At the DFT (r2SCAN) level, an yttrium atom occupying an indium lattice site in bixbyite indium sesquioxide (In(C2) site, q = +2) shows an off-center displacement of Y of 0.22 angstrom.